F2 adsorbed on Cl-terminated Ge(100)-(2×1) with one Cl per dimer atom, molecularly adsorbed at 0.78 per nm²
functional: HSE06-D3//r2SCAN+rVV10
remark: not checked against measurements; at best metastable, as a reacted form is lower in r2SCAN+rVV10
adsorption energy (negative if bound): -0.03 eV

TiN(111) capped by 1 ML O in the next-layer N positions, with one in three O bearing H, reaction O-H* + HfCp2Me2 → O-Hf(C5H5)2Me* + CH4 (HfCp2Me2 = bis(cyclopentadienyl)dimethylhafnium), slab cell with a surface area of 0.93 nm²
functional: rev-vdW-DF2//r2SCAN+rVV10
remark: not checked against measurements
reaction energy (from the separated reactants to the separated products): -1.69 eV